Simulation summary

## Cu self-adatom on Cu(111) in the presence of 0.25 ML Cl
r2SCAN+rVV10 results
remark: the added element's arrangement is assumed
distance to the nearest Cl atom (at its lowest site): 2.14 Å
height above the clean surface's outermost atom (at its lowest site): 0.18 Å
Bader charge (at its lowest site): 0.56 e
magnitude of its Hirshfeld spin moment (at its lowest site): 0.00 μB